1. CdHgMg4S4Se2 in Pm: hybrid DFT (HSE06) (remark: doubtful: it includes the strain energy of another functional's geometry) energy of mixing from HgMg2S2Se and CdMg2S2Se in the R3m structure -0.003 meV/atom